Q: What does optB88-vdW give for AgAl2Mn [P4/mmm]?
A: The density of states within about 0.4 eV of the Fermi level is 0.484 states/eV per atom, the spin polarisation near the Fermi level is -13.31 % and the largest spin moment on one atom is 2.275 μB.

Q: What does r2SCAN give for the (11-20) facet of FePd3 [R-3m] (film thickness 6.8 Å)?
A: The net magnetic moment is 1.1 μB/atom.

Q: What does r²SCAN+rVV10+SOC give for the (101) facet of LuPb2 [I4/mmm] (film thickness 10.9 Å)?
A: The work function is 3.8 eV.

Task: estimate the mBEEF result for Zn substituting for Cd (next to 3 S and 3 Se) in PbCd4S3Se2 [C2/m] (1 in 12) (remark: doubtful: it includes the strain energy of another functional's geometry).
Answer: substitution energy 0.2 eV

Task: estimate the PBEsol result for Zr_Sc in Au2RhSc [P4/mmm] (1 out of 8).
Answer: substitution energy 0.7 eV

Task: estimate the PBEsol result for Te substituting for Cl in SrHOCl [P63mc] (1 in 8).
Answer: substitution energy 3.9 eV

Task: estimate the r2SCAN result for P_C in B2C2HfSr [P-3m1] (1 out of 8).
Answer: density of states within about 0.4 eV of the Fermi level 0.237 states/eV per atom

Q: What does mBEEF give for neutral N_C in C2Hf2NZr [P-3m1] (supercell of 24 atoms)?
A: The density of states within about 0.4 eV of the Fermi level is 0.182 states/eV per atom.

Q: What does r2SCAN give for Ti_Sn in IrSn2 [Fm-3m] (1 out of 16) (remark: doubtful)?
A: The substitution energy is -1.4 eV.

Task: estimate the HSE06 result for the (100) facet of AgPRb2S4 [P-1] (film thickness 11.5 Å).
Answer: mean distance to the nearest neighbour 2.387 Å, distance between the film's outermost nuclei 11.14 Å and shortest distance between two atoms 1.988 Å

Q: What does r²SCAN+SOC give for the (110) facet of HgTl [Pm-3m] (film thickness 8.0 Å)?
A: The work function is 3.9 eV.

Q: What does PBEsol give for Pd_Ni (site 2 of 2) in Al4CuNi2 [C2/m] (25% Pd doping)?
A: The density of states within about 0.4 eV of the Fermi level is 0.314 states/eV per atom.

Task: estimate the SevenNet-0 (machine-learned potential) result for CN4Na4Si [C2/m] (remark: doubtful).
Answer: formation energy -0.3 eV/atom

Task: estimate the HSE06 result for a slab cut parallel to the (10-10) plane of As2GaY6 (around 14 Å in thickness, indices relative to the ordered structure's axes, outermost Y exchanged for Lu).
Answer: work function 3.0 eV

Q: What does r²SCAN+SOC give for the (110) facet of HfRhScZn [P4mm] (film thickness 4.6 Å)?
A: The density of states within about 0.2 eV of the Fermi level is 0.937 states/eV per atom.

Q: What does r²SCAN+rVV10 give for Se_V in zircon-type yttrium vanadate (1 out of 6)?
A: The substitution energy is 8.3 eV.